Calculated properties

crystal & space group & functional & K0 [GPa] \\
\hline
In2S5Te & P1 & DFT (r2SCAN) & 18 \\
Pt3S8Ta2 & Pbam & DFT (r2SCAN) & 34 \\